Simulation summary

Within r2SCAN on HSE06 geometries, the point defect Pb_Zr in monoclinic ZrO2 (P2_1/c, No. 14) (charge +1, spin 1/2, about C1 symmetry, nucleus: Pb with 7 O at 2.09 to 2.49 Å, part of the defect, 2.49 Å from the atom with the most spin) (remark: the isotropic part lacks core polarization) is found to have a Fermi-contact hyperfine coupling of ²⁰⁷Pb of -388 MHz and a b for ²⁰⁷Pb (A∥ = a + 2b) of 1.13 MHz.